Calculated properties

According to r2SCAN+rVV10, CuSbTe (Pnma) has an average volume of copper atoms by Bader partitioning of 17.1 Å³, an average volume of antimony atoms by Bader partitioning of 31.7 Å³ and an average volume of tellurium atoms by Bader partitioning of 35.0 Å³. According to r2SCAN, In$_2$Au$_2$CuMgY$_3$ (Amm2) has an average volume of yttrium atoms by Bader partitioning of 16.3 Å³, an average volume of magnesium atoms by Bader partitioning of 7.6 Å³, an average volume of copper atoms by Bader partitioning of 24.2 Å³, an average volume of gold atoms by Bader partitioning of 33.2 Å³ and an average volume of indium atoms by Bader partitioning of 25.8 Å³. According to r2SCAN+U, 6H-NiCsF$_3$ (P6$_3$/mmc) has an average volume of cesium atoms by Bader partitioning of 28.7 Å³, an average volume of nickel atoms by Bader partitioning of 9.1 Å³ and an average volume of fluorine atoms by Bader partitioning of 13.0 Å³. At the r2SCAN level, Sc$_3$Ge$_2$S (Immm) shows an average volume of scandium atoms by Bader partitioning of 11.4 Å³, an average volume of germanium atoms by Bader partitioning of 29.7 Å³ and an average volume of sulfur atoms by Bader partitioning of 25.7 Å³. At the r2SCAN level, Ti6NiSn2 (P-62m) shows an average volume of titanium atoms by Bader partitioning of 13.2 Å³, an average volume of nickel atoms by Bader partitioning of 21.5 Å³ and an average volume of tin atoms by Bader partitioning of 28.9 Å³. At the r2SCAN level, Ni$_5$Fe$_3$ (Cmmm) shows an average volume of iron atoms by Bader partitioning of 10.5 Å³ and an average volume of nickel atoms by Bader partitioning of 11.3 Å³. According to r2SCAN+rVV10, Nb$_3$IrS$_8$ (C2/m) has an average volume of iridium atoms by Bader partitioning of 15.3 Å³, an average volume of niobium atoms by Bader partitioning of 11.9 Å³ and an average volume of sulfur atoms by Bader partitioning of 22.5 Å³. According to r2SCAN, Al$_3$Hf$_3$N (Fd$\bar{3}$m) has an average volume of hafnium atoms by Bader partitioning of 15.2 Å³, an average volume of aluminum atoms by Bader partitioning of 18.0 Å³ and an average volume of nitrogen atoms by Bader partitioning of 11.7 Å³. At the r2SCAN level, SnAl$_4$Au$_3$Ca$_2$ (P$\bar{4}$m2) shows an average volume of calcium atoms by Bader partitioning of 14.6 Å³, an average volume of gold atoms by Bader partitioning of 35.9 Å³, an average volume of aluminum atoms by Bader partitioning of 10.5 Å³ and an average volume of tin atoms by Bader partitioning of 29.8 Å³. At the r2SCAN+rVV10 level, C20H13BrO5 (P-1) shows an average volume of carbon atoms by Bader partitioning of 9.4 Å³, an average volume of hydrogen atoms by Bader partitioning of 6.1 Å³, an average volume of oxygen atoms by Bader partitioning of 15.3 Å³ and an average volume of bromine atoms by Bader partitioning of 34.2 Å³. According to r2SCAN, orthorhombic Ca$_{2}$MnTcN$_{4}$ (Pmmn, No. 59) has an average volume of calcium atoms by Bader partitioning of 12.6 Å³, an average volume of manganese atoms by Bader partitioning of 12.2 Å³, an average volume of technetium atoms by Bader partitioning of 13.4 Å³ and an average volume of nitrogen atoms by Bader partitioning of 15.3 Å³. At the r2SCAN level, Cu$_3$Sc$_2$ (Fdd2) shows an average volume of scandium atoms by Bader partitioning of 12.0 Å³ and an average volume of copper atoms by Bader partitioning of 18.9 Å³. According to r2SCAN, InSc$_6$As$_2$Te$_3$ (C2/m) has an average volume of scandium atoms by Bader partitioning of 12.2 Å³, an average volume of indium atoms by Bader partitioning of 35.9 Å³, an average volume of arsenic atoms by Bader partitioning of 32.0 Å³ and an average volume of tellurium atoms by Bader partitioning of 37.6 Å³. According to r2SCAN, kappa-phase V$_4$Hf$_9$S has an average volume of hafnium atoms by Bader partitioning of 20.0 Å³, an average volume of vanadium atoms by Bader partitioning of 16.3 Å³ and an average volume of sulfur atoms by Bader partitioning of 20.9 Å³. According to r2SCAN+U, Sr3AcMn2O8 (Amm2) has an average volume of strontium atoms by Bader partitioning of 16.2 Å³, an average volume of manganese atoms by Bader partitioning of 7.0 Å³, an average volume of actinium atoms by Bader partitioning of 20.8 Å³ and an average volume of oxygen atoms by Bader partitioning of 13.3 Å³. According to r2SCAN, CuTi5S10 (P-1) has an average volume of copper atoms by Bader partitioning of 11.1 Å³, an average volume of titanium atoms by Bader partitioning of 8.8 Å³ and an average volume of sulfur atoms by Bader partitioning of 24.0 Å³. According to r2SCAN, Au$_{11}$CaSi (C2/m) has an average volume of calcium atoms by Bader partitioning of 14.2 Å³, an average volume of gold atoms by Bader partitioning of 19.8 Å³ and an average volume of silicon atoms by Bader partitioning of 11.8 Å³. At the r2SCAN+U level, Mn$_3$MgY$_4$O$_{12}$ (P$\bar{1}$) shows an average volume of yttrium atoms by Bader partitioning of 12.0 Å³, an average volume of magnesium atoms by Bader partitioning of 4.4 Å³, an average volume of manganese atoms by Bader partitioning of 7.2 Å³ and an average volume of oxygen atoms by Bader partitioning of 12.3 Å³. At the r2SCAN level, Al$_8$V$_5$ (Cm) shows an average volume of vanadium atoms by Bader partitioning of 13.5 Å³ and an average volume of aluminum atoms by Bader partitioning of 15.8 Å³. At the r2SCAN+rVV10 level, C$_4$H$_4$BrN$_2$NaO$_3$ (C2/c) shows an average volume of sodium atoms by Bader partitioning of 8.6 Å³, an average volume of carbon atoms by Bader partitioning of 5.7 Å³, an average volume of oxygen atoms by Bader partitioning of 17.7 Å³, an average volume of nitrogen atoms by Bader partitioning of 13.5 Å³, an average volume of hydrogen atoms by Bader partitioning of 4.0 Å³ and an average volume of bromine atoms by Bader partitioning of 41.3 Å³. According to r2SCAN, Y5In4 (P63/mcm) has an average volume of yttrium atoms by Bader partitioning of 19.2 Å³ and an average volume of indium atoms by Bader partitioning of 38.5 Å³. According to r2SCAN, Sn$_6$Ru$_4$Sc (I$\bar{4}$2m) has an average volume of scandium atoms by Bader partitioning of 13.6 Å³, an average volume of ruthenium atoms by Bader partitioning of 20.1 Å³ and an average volume of tin atoms by Bader partitioning of 22.2 Å³. According to r2SCAN, ordered Na$_2$ZnGe$_{0.5}$Si$_{0.5}$ (Amm2) has an average volume of sodium atoms by Bader partitioning of 10.8 Å³, an average volume of zinc atoms by Bader partitioning of 26.5 Å³, an average volume of germanium atoms by Bader partitioning of 43.3 Å³ and an average volume of silicon atoms by Bader partitioning of 42.5 Å³. At the r2SCAN level, Al$_2$MgCa$_2$Si$_3$O$_{12}$ (P1) shows an average volume of calcium atoms by Bader partitioning of 11.4 Å³, an average volume of magnesium atoms by Bader partitioning of 4.5 Å³, an average volume of aluminum atoms by Bader partitioning of 3.4 Å³, an average volume of silicon atoms by Bader partitioning of 2.8 Å³ and an average volume of oxygen atoms by Bader partitioning of 14.3 Å³. According to r2SCAN+U, Sr$_2$NiSe$_3$O$_9$ (P$\bar{1}$) has an average volume of strontium atoms by Bader partitioning of 17.1 Å³, an average volume of nickel atoms by Bader partitioning of 9.2 Å³, an average volume of selenium atoms by Bader partitioning of 16.0 Å³ and an average volume of oxygen atoms by Bader partitioning of 14.9 Å³. At the r2SCAN level, SnAu$_4$Ba (Cmcm) shows an average volume of barium atoms by Bader partitioning of 26.8 Å³, an average volume of gold atoms by Bader partitioning of 27.0 Å³ and an average volume of tin atoms by Bader partitioning of 18.1 Å³. At the r2SCAN level, Mn2Pd6B (P4/mmm) shows an average volume of manganese atoms by Bader partitioning of 11.8 Å³, an average volume of palladium atoms by Bader partitioning of 16.8 Å³ and an average volume of boron atoms by Bader partitioning of 5.7 Å³. According to r2SCAN, Ni$_{12}$FeAs$_3$ (P4/mmm) has an average volume of iron atoms by Bader partitioning of 10.1 Å³, an average volume of nickel atoms by Bader partitioning of 10.5 Å³ and an average volume of arsenic atoms by Bader partitioning of 14.1 Å³. At the r2SCAN+rVV10 level, C$_6$H$_8$N$_4$S (C2/c) shows an average volume of carbon atoms by Bader partitioning of 9.3 Å³, an average volume of hydrogen atoms by Bader partitioning of 4.7 Å³, an average volume of nitrogen atoms by Bader partitioning of 13.2 Å³ and an average volume of sulfur atoms by Bader partitioning of 30.8 Å³. According to r2SCAN+rVV10, CsAg2ReBr8 (P-1) has an average volume of cesium atoms by Bader partitioning of 37.2 Å³, an average volume of silver atoms by Bader partitioning of 20.8 Å³, an average volume of rhenium atoms by Bader partitioning of 14.7 Å³ and an average volume of bromine atoms by Bader partitioning of 33.5 Å³. At the r2SCAN level, KMg$_3$PdAs$_3$O$_{12}$ (C2/c) shows an average volume of potassium atoms by Bader partitioning of 17.2 Å³, an average volume of magnesium atoms by Bader partitioning of 4.8 Å³, an average volume of palladium atoms by Bader partitioning of 18.0 Å³, an average volume of arsenic atoms by Bader partitioning of 7.4 Å³ and an average volume of oxygen atoms by Bader partitioning of 14.4 Å³. According to r2SCAN, Ga$_4$CoCa (Pmma) has an average volume of calcium atoms by Bader partitioning of 13.6 Å³, an average volume of cobalt atoms by Bader partitioning of 14.6 Å³ and an average volume of gallium atoms by Bader partitioning of 18.4 Å³.